Simulation summary

When one Zr atom on free-standing pristine monolayer h-BN is calculated with RPBE on r2SCAN+rVV10 geometries (remark: the same calculation in r2SCAN+rVV10 missed its lab check), the binding energy (at its deepest site, against the free atom, positive if bound) is 0.46 eV and the energy relative to the free atom (at the transition state for passing through) is 4.23 eV.
We ran RPBE//r2SCAN+rVV10 on the reaction Co(C5H5)(CO)* → Co(C5H5)* + CO* (further dissociation; following CoCp(CO)2 → Co(C5H5)(CO)* + CO*; the grafted Co is bonded to three Rh of the surface) on bare Rh(111) surface (0.99 nm² cell) (remark: not checked against measurements; its electronic state is in doubt; r2SCAN+rVV10's magnetism here may be an artefact) and found that its reaction energy is -0.28 eV and its reaction energy (to the product, at the best site found) is -0.43 eV.
We ran r2SCAN+rVV10 on the etch step *RuO + *Cl → RuOCl(g) (the Ru is an adatom, and takes Cl from the terrace) on Ru(0001) with 4.0 Cl per nm² on its terrace (1.01 nm² cell) and found that its Ru-Cl distance at the transition state (a bond that the reaction forms) is 2.56 Å, its Ru-Cl distance at the transition state (a bond that the reaction breaks, shorter of two) is 2.96 Å, its Ru-Cl distance at the transition state (a bond that the reaction breaks, longer of two) is 4.01 Å and its lower bound on the transition state's imaginary frequency is 80 cm-1.
When layered hexagonal (held flat) AlN with Ge on 18.8% of the cation sites and compensating vacancies on 6.25% of the cation sites (stress-free, one quasi-random Al36Ge9N48 cell) is calculated with LDA (remark: not checked against measurements), the energy relative to the wurtzite phase is 188.2 meV per formula unit.
When an O atom (bonded to 3 Ga; 3.15 Å from the defect) at an O vacancy (charge +2; the missing O was bonded to 3 Ga; nearest metals Ga at 2.2 Å, Ga at 2.2 Å, Ga at 2.8 Å, Ga at 3.3 Å and Zn at 3.4 Å) in amorphous Ga-Zn oxide (Ga:Zn = 2:1) is calculated with LAK on r2SCAN geometries (remark: such values missed their lab check; a learned potential made the glass; includes a lasting rearrangement of the glass; the sign means little, as η is near 1), the quadrupole coupling C_Q of ¹⁷O is 4.27 MHz.
We ran r²SCAN on interstitial hydrogen in amorphous indium gallium zinc oxide (In:Ga:Zn = 3:2:1) (charge +1, as a hydroxyl whose O is bonded to Zn at 2.03 Å, In at 2.23 Å, with the next O 1.85 Å from H) (remark: a learned potential made the glass; this method's wavenumbers just missed their lab check) and found that its harmonic O-H stretch wavenumber is 3371 cm-1, its O-H bond length is 0.985 Å and its Bader charge of H is 0.60 e.
We ran ωB97M-V//ωB97X-D3(BJ) on the gas-phase dissociative electron attachment e⁻ + Si(O)MeF → SiOF + CH3⁻ (remark: not checked against measurements) and found that its thermochemical threshold energy at 0 K is 3.76 eV.
We ran LAK on r2SCAN geometries on a Ga atom (with a share of the trapped electrons; neighbours O at 1.92, 1.92 and 1.96 Å; nearest metal Zn at 2.51 Å; 1.74 Å from the defect) at an O vacancy (charge 0; the missing O was bonded to 1 In, 2 Ga and 1 Zn; nearest metals Zn at 1.5 Å, Ga at 1.7 Å, Ga at 2.3 Å, In at 2.4 Å and Ga at 3.7 Å) in low-density amorphous InGaZnO4 (5.53 g/cm³) (remark: such values missed their lab check; a learned potential made the glass) and found that its quadrupole coupling C_Q of ⁷¹Ga is 16.8 MHz and its field-gradient asymmetry η is 0.37.
We ran r2SCAN ΔSCF on an In atom (with a share of the trapped electrons; neighbours O at 2.07, 2.19, 2.24 and 2.34 Å; nearest metal In at 2.98 Å; 3.42 Å from the defect) at an O vacancy holding one H (charge -1; as H on metal; the missing O was bonded to 2 In and 1 Zn; nearest metals Zn at 1.8 Å, In at 2.1 Å, In at 2.3 Å, In at 3.3 Å and In at 3.4 Å) in In-Ga-Zn oxide (amorphous, 2:1:3 metal atomic ratio) (remark: not checked against measurements; a learned potential made the glass; metals trap two of the electrons, and in HSE06 such forms are almost never as stable as charge +1; includes a lasting rearrangement of the glass; without the cell's charged background, about 0.2 eV higher per unit of positive charge) and found that its core-level In 3d binding-energy shift (relative to its element's mean in the defect-free film) is -0.37 eV.
We ran HISS on Pd_Si in Si-I (net spin 0 μB at charge 0 and 1 μB at charge -1) (remark: the spin is unsure; the carrier changes its orbital on the way; from an extrapolated curve; such barriers missed their lab check, and real ones can be far lower) and found that its classical capture barrier from the configuration-coordinate curves (electron capture at charge 0) is 0.09 eV.
We ran GGA-PBEsol on wurtzite GaN with 8.33% Be on the cation sublattice and 8.33% O on the anion sublattice (stress-free, one quasi-random Ga44Be4N44O4 cell, lowest unconstrained path found for polarization reversal in 48 formula units) (remark: not checked against measurements) and found that its switching barrier is 107.2 meV per formula unit.
When gaseous TaEt (name: ethyltantalum) is calculated with ωB97M-V without VV10//ωB97X-D3(BJ) (remark: not checked against measurements), the mean static electronic polarizability is 15.9 Å³.
When polar orthorhombic ZrO2 (space group Pca2_1) with 3.12% of the cations replaced by Sr and 3.12% by W (stress-free, one quasi-random Zr30SrWO64 cell, single domain, axis 1 the long one and 3 along the polarization as counted from fluorite) is calculated with LDA (remark: not checked against measurements), the piezoelectric constant d33 is -3.9 pm/V, the piezoelectric constant d31 is -1.8 pm/V, the piezoelectric constant d32 is -2.5 pm/V, the piezoelectric constant d15 is -2.1 pm/V, the piezoelectric constant d24 is 9.8 pm/V and the piezoelectric constant d33,f of a clamped film (along c) is -5.43 pm/V.
We ran r²SCAN on GaN:Mg (P6₃mc) with [Mg] = 6.1×10²⁰ cm⁻³ (1.39% of Ga sites) (periodic array of neutral dopants, at the undoped r2SCAN lattice, no spin-orbit coupling) (remark: not checked against measurements) and found that its band velocity relative to the undoped band's (corrected for the array's band folding, at the Fermi surface) is 0.93, its spectral weight kept by the unfolded band (at the Fermi surface) is 78 %, its share of the band on Mg (at the Fermi surface) is 0.5 % and its share of the band on the replaced atom before doping (at the Fermi surface) is 0.3 %.
We ran r2SCAN+rVV10 on the band of the rock of CH3 bonded to Si (the highest in wavenumber of 3 such; 3 modes per cell) at the reacting site after the step O-H* + SiMe3(NMe2) → O-SiMe3* + HNMe2 on hydroxylated MgO(111), with 13.1 bridging OH per nm² (0.9 nm² cell) (remark: the product may have lower forms) and found that its share of the named motion in the band is 79 %.
We ran binary-encounter-Bethe (BEB) theory on Hartree-Fock orbitals with an ωB97M-V threshold on gaseous iPrCp (name: isopropylcyclopentadienyl radical) (remark: its ionization threshold is unsure) and found that its peak total electron-impact ionization cross section is 18.4 Å².
We ran r²SCAN on the (31-44) twin boundary in hexagonal close-packed rhenium (remark: this method missed its lab check) and found that its grain boundary energy is 1.66 J/m² and its excess volume per area is 0.25 Å.
When the reaction [C4H7O]* + Mo(cht)(CO)3 → [C4H7O]Mo(cht)(CO)2* + CO (Mo(cht)(CO)3 = tricarbonyl(cycloheptatriene)molybdenum) at a full inhibitor layer of butanal (bound by butanal → C4H7O* + ½ H2; 5.9 per nm²) on bare Mo(110) (1.54 nm² cell, gas at 10 Pa) is calculated with transition-state theory on optB88-vdW//r2SCAN+rVV10 (remark: not checked against measurements; from a constrained structure, not a true saddle; with estimated vibrations), the Arrhenius activation energy of the reaction from the adsorbed state (250 °C) is 3.76 eV, the log10 of the rate constant of the reaction from the adsorbed state in s⁻¹ (250 °C) is -26.5 and the log10 of the reaction probability per collision (250 °C) is -38.6.
When interstitial N next to interstitial O in 4H-SiC (P63mc) (4H polytype, charge +1, on the C site with 4 Si at 1.89 Å) is calculated with r²SCAN, the Bader charge of C (one atom 1.0 Å from the defect's centre) is -0.52 e, the Bader charge of Si (one atom 1.3 Å from the defect's centre) is 2.92 e, the Bader charge of Si (mean over 2 atoms 2.5 Å from the defect's centre) is 2.74 e, the Bader charge of C (one atom 2.5 Å from the defect's centre) is -1.55 e, the Bader charge of C (mean over 2 atoms 2.6 Å from the defect's centre) is -2.77 e and the Bader charge of Si (one atom 2.7 Å from the defect's centre) is 2.85 e.
When Nb_Cu–V_Cu in fcc Cu (in the lowest form on its migration path) is calculated with r²SCAN (remark: a rival form or path lies close; the same calculation in PBEsol missed its lab check), the lowest principal value of the elastic dipole (positive if it expands the crystal) is 0.0 eV, the middle principal value of the elastic dipole (positive if it expands the crystal) is 3.8 eV and the highest principal value of the elastic dipole (positive if it expands the crystal) is 4.9 eV.
When Pt migration by the vacancy mechanism in ZrN (Fm-3m) (on N's site, paired with a vacancy of N, rich limits set by the pure elements or spontaneous vacancies, ignoring other compounds) is calculated with RPBE on r2SCAN geometries (remark: the same calculation in r2SCAN missed its lab check; diffusion in real samples may be far faster), the activation energy of diffusion with equilibrium vacancies (Zr-rich) is 3.12 eV and the activation energy of diffusion with equilibrium vacancies (N-rich) is 5.09 eV.
We ran ωB97X-D3(BJ) on gaseous Sn(CH2tBu)Cl3⁺ (doublet, cation of: trichloro(neopentyl)tin) (remark: the ion is at best metastable) and found that its Sn-C distance (center to ligand) is 2.333 Å, its Sn-Cl distance (center to ligand) is 2.255 Å, its smallest C-Sn-Cl angle is 98 degrees, its largest C-Sn-Cl angle is 112 degrees, its smallest Cl-Sn-Cl angle is 114 degrees and its largest Cl-Sn-Cl angle is 115 degrees.
When (diethylamino)trimethylsilane adsorbed on methylated a-SiO2 (SiOCH model) with 2.8 Si-CH3 and 1.4 OH per nm² (1.45 nm² cell) is calculated with transition-state theory on rev-vdW-DF2//r2SCAN+rVV10 (remark: not checked against measurements; one patch of a glass that a learned potential made; the slab may have a lower form), the Arrhenius activation energy of molecular desorption (250 °C) is 0.72 eV, the log10 of the rate constant of molecular desorption in s⁻¹ (150 °C) is 10.3, the log10 of the rate constant of molecular desorption in s⁻¹ (250 °C) is 11.9 and the log10 of the rate constant of molecular desorption in s⁻¹ (350 °C) is 13.0.
We ran r2SCAN+rVV10 on the band of the Si-F stretch of F bonded to Si (the lower in wavenumber of 2 such; 4 modes per cell) on amorphous Si3N4 with 4.3 F and 4.3 NH per nm² (1.2 nm² cell) (remark: one small patch, and a learned potential made the glass) and found that its mean length of the stretching bonds is 1.597 Å and its Cartesian force constant between the bond's two atoms (along the bond) is 28.3 eV/Å².
We ran scalar-relativistic r2SCAN on an isolated pair of neutral Si and Mn atoms (lowest electronic state found) and found that its energy of the next electron configuration found above the lowest (0.8 Å apart) is 0.17 eV, its energy of the next electron configuration found above the lowest (0.9 Å apart) is 0.25 eV, its energy of the next electron configuration found above the lowest (1 Å apart) is 0.01 eV, its energy of the next electron configuration found above the lowest (1.1 Å apart) is 0.38 eV, its energy of the next electron configuration found above the lowest (1.2 Å apart) is 0.05 eV and its energy of the next electron configuration found above the lowest (1.3 Å apart) is 0.20 eV.
When a suspended (100)-oriented film, 1.11 nm in thickness, of cubic W (Im-3m) (7 atomic layers, 300 K, current along [001]) is calculated with r²SCAN (remark: not checked against measurements; the relaxation wasn't fully converged; magnetic here, unlike the bulk, perhaps spuriously; functionals differ widely on its moments), the ballistic conductance per width is 13.1 G₀/nm, the ballistic conductance per cross-sectional area is 0.911 ×10¹⁵ S/m², the ratio to the bulk's ballistic conductance per area is 1.04, the ratio to the bulk's conductivity (at the same constant relaxation time) is 0.595 and the share of the ballistic conductance in the majority spin channel is 55 %.
We ran transition-state theory on r2SCAN+rVV10 on the reaction Si-O + H2 → Si-H + H-O of one molecule with one Si-O bond in amorphous phase of Si2N2O (at one 1.68 Å bond picked for a low product, with the attacked Si bonded to 3 O and 1 N, and the leaving O to 2 Si at an angle of 89° to the bond) (remark: not checked against measurements; a learned potential made the glass; may be several orders of magnitude too high; no tunnelling or back reaction) and found that its log10 of the rate constant in s⁻¹ (once the molecule is beside the bond, 25 °C) is -21.0 and its log10 of the rate per bond in s⁻¹ (in equilibrium with the gas at 1 bar, 25 °C) is -33.6.
We ran HSE06-D3//r2SCAN+rVV10 on phenol adsorbed on a free monolayer of MoS2 (coverage 0.72 per nm², intact) (remark: not checked against measurements) and found that its adsorption energy (negative if bound) is -0.77 eV.
When a Zn atom (bonded to 4 O; 3.33 Å from the defect) at an O vacancy (charge 0; the missing O was bonded to 2 In and 2 Zn; nearest metals In at 1.7 Å, Zn at 2.2 Å, In at 2.4 Å, Zn at 2.6 Å and Zn at 3.3 Å) in amorphous In-Zn oxide (In:Zn = 2:1) is calculated with LAK on r2SCAN geometries (remark: such values missed their lab check; a learned potential made the glass), the quadrupole coupling C_Q of ⁶⁷Zn is 21.9 MHz.
We ran HSE06 (relaxed in HSE06) on interstitial hydrogen in amorphous indium gallium zinc oxide (In:Ga:Zn = 2:1:1) (171-atom sample no. 4, Fermi level at the conduction band minimum, against ½H2) (remark: a learned potential made the glass; not checked against measurements) and found that its formation energy at the most stable site (charge +1) is -1.15 eV and its formation energy at the most stable site (charge -1, counting only the hydride at -1) is 0.59 eV.
We ran r2SCAN+rVV10//rev-vdW-DF2 on the surface reaction Mo(NH)Br(ads) → Mo(NH)(ads) + Br(ads) on the Mo/N-terminated (001) plane of β-Mo2N (remark: this method puts whole depositions too far uphill; the program warned about an electronic state) and found that its reaction energy (each species adsorbed separately) is 0.72 eV.
When Magnéli phase Ti6O11 (P-1) is calculated with r2SCAN+rVV10//rev-vdW-DF2 (remark: not checked against measurements; has imaginary modes; open d shells are described poorly without a U; a lower electronic state may exist), the formation energy is -3.35 eV/atom. When Ti6O11 (P-1) is measured, the formation enthalpy is -5248.1 kJ/mol (298 K).